Simulation summary

1. Cu4NiPd (space group P4/mmm): r²SCAN quadrupole coupling size (Pd) 51.5 MHz, highest NQR line (Pd) 15.5 MHz
2. Al2CuNi5 (space group I4/mmm): r²SCAN resistivity times mean free path along worst axis 13.9 ×10⁻¹⁶ Ω m², spin polarisation of current -2 %
3. ordered Mg0.75Zn0.25Pt3 (space group P4/mmm): r²SCAN permittivity at 633 nm (ε1) -7.5, permittivity at 633 nm (ε2) 24
4. CoCs2Cu3F10 (space group P-1): r2SCAN+U shifted to the HSE06 gap refractive index at 589 nm (at 30° from b) 1.51, refractive index at 589 nm (at 52° from c) 1.56, refractive index at 589 nm (at 42° from c) 1.58
5. La3N3Pt2Si2 (space group I4/mmm): r²SCAN shear modulus 68.3 GPa, Young's modulus 178 GPa, Poisson ratio 0.30, density 8.74 g/cm³, hydrostatic bulk modulus 147 GPa, universal anisotropy index 0.30
6. CoFeO6Pa (space group P4_2nm): r2SCAN+U nearest neighbours (Co–O) 1.90 Å, nearest neighbours (Fe–O) 2.01 Å, nearest neighbours (Pa–O) 2.15 Å
7. CrFeV2 (space group P4/mmm): r²SCAN interband ε2 (0.5 eV) 32, interband ε2 (0.75 eV) 36, interband ε2 (1 eV) 33, interband ε2 (1.25 eV) 28, interband ε2 (1.5 eV) 25, interband ε2 (2 eV) 26
8. Cl9Cu2HgRb3 (space group P-3m1): r2SCAN+U+rVV10 nearest neighbours (Cu–Cl) 2.42 Å, nearest neighbours (Hg–Cl) 2.61 Å, nearest neighbours (Rb–Cl) 3.48 Å
9. Ba3SrAs2N (space group Immm): r2SCAN+rVV10 computed band gap 0.00 eV
10. AsPtSc2 (space group Amm2): r²SCAN formation energy -1.36 eV per atom
11. Ga3V2Zr3 (space group P6_3/mcm): r²SCAN shear modulus 70.6 GPa, Young's modulus 176 GPa, Poisson ratio 0.24, density 6.80 g/cm³, hydrostatic bulk modulus 113 GPa, universal anisotropy index 0.20
12. BaNNi (space group Pnma): r²SCAN log moment slope with log volume 0.91, hydrostatic bulk modulus 62.1 GPa
13. stannite-type Cu2GeS4Zn: r²SCAN electrons per atom (filled shells, Ge 4p) 2.2, electrons per atom (filled shells, S 3p) 4.8, band centre from the valence band top (filled shells, S 3p) -4.34 eV
14. CaNiS3Y (space group Cmcm): r²SCAN states at the Fermi level 0.33 per eV per atom
15. cubic perovskite KNbO3: r2SCAN + spin-orbit coupling conduction spin splitting coefficient α 0.00 eV Å
16. TlSe-type In0.5Ga0.5Te (space group I4/mcm): r2SCAN+rVV10 field gradient Vzz (In) -0.31 ×10²¹ V/m², field gradient's asymmetry (In) 0.00, quadrupole coupling size (In) 5.75 MHz, highest NQR line (In) 0.958 MHz, field gradient Vzz (Ga) -0.20 ×10²¹ V/m², field gradient's asymmetry (Ga) 0.00